As2BaIn2 [P6_3/mmc, #194] by r²SCAN+rVV10 => ρ_calc 5.75 g/cm3, ΔE vs. competing phases 7 meV per atom, cohesion energy 3.53 eV/atom
L12 NbRu3 [Pm-3m, #221] by PBE => ρ_calc 11.14 g/cm3, ΔE vs. competing phases -38 meV per atom, cohesion energy 6.95 eV/atom, DOS at EF 1.11 per eV per atom
InPtTm [P-62m, #189] by r2SCAN => ρ_calc 12.65 g/cm3, ΔE vs. competing phases -71 meV per atom, DOS at EF 0.72 per eV per atom
CaAuAs [P63/mmc] by r²SCAN+rVV10 => ρ_calc 7.86 g/cm3, ΔE vs. competing phases -115 meV per atom, cohesion energy 4.01 eV/atom, DOS at EF 0.03 per eV per atom
Na2O4W [Fd-3m, #227] by r2SCAN => ρ_calc 5.20 g/cm3, ΔE vs. competing phases -78 meV per atom, cohesion energy 5.41 eV/atom
MgSb2F12 [R-3] by r²SCAN+rVV10 => ρ_calc 4.29 g/cm3, ΔE vs. competing phases -64 meV per atom, cohesion energy 3.99 eV/atom
Rh3Te8 [R-3, #148] by r2SCAN => ρ_calc 8.02 g/cm3, ΔE vs. competing phases -10 meV per atom, cohesion energy 3.53 eV/atom, DOS at EF 0.30 per eV per atom
OsPt3B [P-3m1] by r2SCAN => ρ_calc 19.57 g/cm3, cohesion energy 6.36 eV/atom, DOS at EF 1.188 per eV per atom
OPb2Ti2 [P-3m1, #164] by r2SCAN => ρ_calc 8.78 g/cm3, cohesion energy 4.56 eV/atom, DOS at EF 0.482 per eV per atom
CsKO3Zr [C2/m, #12] by r²SCAN+rVV10 => ρ_calc 5.07 g/cm3, ΔE vs. competing phases 85 meV per atom, cohesion energy 5.36 eV/atom
NdNiSb [P6_3mc, #186] by r2SCAN => ρ_calc 7.94 g/cm3, DOS at EF 0.368 per eV per atom
Ni31Ge6Si6 [P321] by r2SCAN => ρ_calc 8.51 g/cm3, cohesion energy 4.89 eV/atom, DOS at EF 0.615 per eV per atom
Cl2O3Si2 [P321, #150] by optB86b-vdW => ρ_calc 1.81 g/cm3, ΔE vs. competing phases 40 meV per atom
La2Pr2O4Se3 [Amm2] by HSE06 => ρ_calc 6.25 g/cm3, ΔE vs. competing phases -2 meV per atom
Ca3Li2S4 [R-3m, #166] by r2SCAN => ρ_calc 2.36 g/cm3, ΔE vs. competing phases 2 meV per atom, cohesion energy 4.50 eV/atom
K2NiF4-type Cs2CdCl4 [I4/mmm] by r2SCAN => ρ_calc 3.63 g/cm3, ΔE vs. competing phases -6 meV per atom, cohesion energy 3.04 eV/atom